DFT results

With r2SCAN+rVV10 shifted to the HSE06 gap, we obtain for CeLiBrCl₄ (space group C2/m, no. 12) a computed optical absorption onset relative to Eg of 0.03 eV, a direct-transition absorption onset at α = 10 × 10⁴ cm⁻¹ of 1.86 eV, a direct optical absorption coefficient α at λ = 589 nm of 14 per μm and an ideal solar cell efficiency η (thickness L = 0.5 μm, direct absorption) of 29.6 %.

Calculations on Ag₂TeI₈ (space group C2/m, no. 12) with r2SCAN+rVV10 yield an E_f of -0.10 eV/atom.

Calculations on PuKRbF₆ (space group P3̄1c, no. 163) with r²SCAN yield a computed VBM–CBM gap of 1.49 eV.

Calculations on Al₃Fe₂ (space group I4/mmm, no. 139) with r²SCAN yield a minimum iron–aluminum bond distance d_min of 2.44 angstrom.

With r2SCAN+U, we obtain for FeGaB₂O₆ (space group R3̄, no. 148) an antiferromagnetic-to-paramagnetic transition temperature of 3.4 K, a T_MFA of 8.1 K, a Curie-Weiss temperature θCW of -27 K, an energy width of the spin-wave spectrum of 1.6 meV, a max. magnon speed of 0.83 km s⁻¹ and a spin-wave velocity along the slowest direction of 0.23 km s⁻¹.

Calculations on FeTi₂ (space group I4/mmm, no. 139) with r²SCAN yield a magnetic moment of 0.00 μ_B/atom.

With r2SCAN+rVV10, we obtain for Ag₃AsSe₄ (space group P4̄3m, no. 215) an unscreened Drude ħω_p of 1.61 eV, a ħω of the lowest plasmon of 14.15 eV, a percentage of solar radiation absorbed by an opaque slab of 72 %, a fraction of daylight transmitted by a 10-nm-thick film of 57 % and a ⟨ε2^inter⟩ (800–2500 nm) of 8.6.

Calculations on CuAsTe (space group C2/m, no. 12) with r²SCAN yield a partial DOS of Cu 3d states at EF per eV and Cu atom of 0.12, a partial DOS of As 4s states at EF per eV and As atom of 0.024, a partial DOS of As 4p states at EF per eV and As atom of 0.33, a partial DOS of Te 5s states at EF per eV and Te atom of 0.011 and a partial DOS of Te 5p states at EF per eV and Te atom of 0.50.

With r²SCAN, we obtain for Pt₁₂FeHf₃ (space group P4/mmm, no. 123) an average Hf Bader charge of 2.00 e, an average Fe Bader charge of 1.05 e and an average Pt Bader charge of -0.59 e.

Calculations on Ca2Pd4Ga3Si (space group P-4m2) with r²SCAN yield an E_f of -0.75 eV/atom.

Calculations on WSrON₂ (space group Pca2₁, no. 29) with HSE yield a computed VBM–CBM gap of 2.00 eV.

Calculations on Rh₅Hf₂As (space group Pbam, no. 55) with r²SCAN yield an absolute value of eQV_zz/h at the arsenic nucleus of 68.2 MHz and a frequency of the uppermost As NQR line of 34.8 MHz.

Calculations on UCs₂Br₂F₄ (space group Immm, no. 71) with r2SCAN+U yield a minimum uranium–fluorine bond distance d_min of 2.13 angstrom, a minimum uranium–bromine bond distance d_min of 2.88 angstrom and a minimum cesium–fluorine bond distance d_min of 3.44 angstrom.

With r²SCAN, we obtain for MgCoRuGe (space group F-43m) an E_f of -0.11 eV/atom.

With r²SCAN, we obtain for ScMgRhIr (space group F-43m) a minimum magnesium–rhodium bond distance d_min of 2.73 angstrom, a minimum scandium–iridium bond distance d_min of 2.73 angstrom and a minimum scandium–rhodium bond distance d_min of 2.73 angstrom.

With r2SCAN+U, we obtain for CrGeWO6 (space group P42nm) an EFG tensor eigenvalue Vzz for Cr of -2.25 ×10²¹ V/m², an EFG asymmetry parameter η at the Cr site of 0.34, an absolute value of eQV_zz/h at the chromium nucleus of 8.17 MHz, a frequency of the uppermost Cr NQR line of 4.16 MHz, an EFG tensor eigenvalue Vzz for Ge of 2.63 ×10²¹ V/m² and an EFG asymmetry parameter η at the Ge site of 0.45.